At the LDA level, SnSi2Ge3 (P3m1) (+1% [0001] uniaxial strain) shows a volume of 23 Å³/atom.